DFT results

[r2SCAN+rVV10] α-AlF3(01-12) at its fivefold site, ligand transfer F* + Zn(CH3)2 → CH3* + ZnF(CH3), which hands CH3 to a top Al atom (originally bonded to 5 F), 1.92 nm² cell: length of the new C-Al bond in the product = 1.96 Å
[r2SCAN+rVV10] otherwise clean AlN(10-10), reaction Ga(CH3)2* → GaCH3* + CH3* (decomposition of an adsorbed fragment; the group's CH3 moves to a surface Al atom that is three or more bonds from its site, and its Ga atom bonds to a surface N atom that is two bonds from its site) at two bonded surface atoms (Al-H and N-Ga(CH3)2), 1.23 nm² cell: length of the new C-Al bond in the product = 1.98 Å, length of the new Ga-N bond in the product = 2.14 Å